DFT results

- bilayer of H-WSeTe (Te-W-Se from the bottom) on H-WSeTe (Se-W-Te from the bottom) sliding from AbA BcB to AbA CaC stacking, stacking notation starts at the bottom, capitals mark anions: LDA (remark: not checked against measurements; the LDA lacks long-range dispersion) interlayer E_bind 12.32 meV/Å²
- water-induced rupture of the Ge–Ge bond in the model germanium cluster GeH(OH)2-GeH3 with the aid of H3PO4 in aqueous medium, 1 M etchant, +3 explicit H2O, direct reaction, no adduct formed: r2SCAN-D4/SMD//B3LYP-D4 (remark: this method missed its lab check; ωB97M-V's barriers for Ge and SiGe are far above those from measured etch rates) Gibbs energy of activation at 25 °C taken as the largest increase from the reactants or any preceding minimum 141.3 kJ/mol, log10 of the per-bond transition state theory rate in s⁻¹ at 25 °C in 1 M etchant -12.0
- BN (P63/mmc), layered hexagonal structure, in tension along [2-1-10], other stresses relaxed: rev-vdW-DF2 (remark: past the first instability in r2SCAN+rVV10) σ_true at 37.5% tensile strain 111.8 GPa
- (0001) face of β-Si3N4 bearing 6.0 NH2 and 6.0 NH per 100 Å², reaction N-Zr(NH2)2(NMe2)* + NH3 → N-Zr(NH2)3* + HNMe2 (co-reactant's ligand exchange; following N-H* + Zr(NMe2)4 → N-Zr(NMe2)3* + HNMe2 and then N-Zr(NMe2)3* + NH3 → N-Zr(NH2)(NMe2)2* + HNMe2 and then N-Zr(NH2)(NMe2)2* + NH3 → N-Zr(NH2)2(NMe2)* + HNMe2; the grafted Zr is bonded to one N, one NH and one NH2 of the surface), A_cell = 1.50 nm²: r2SCAN+rVV10 d(Zr–N) of the new bond in the product 2.08 angstrom